At the PET-OMAD-S (machine-learned potential) level, cubic cadmium monoxide (No. 225) (under uniaxial strain of +0.75% in the [001] direction) shows a minimum optical phonon frequency ω$_{min}$ at the Γ point (imaginary modes negative) of 243.1 1/cm. According to SevenNet-0 (machine-learned potential), InGaN2 (R-3m) has a minimum optical phonon frequency ω$_{min}$ at the Γ point (imaginary modes negative) of -97.91 1/cm.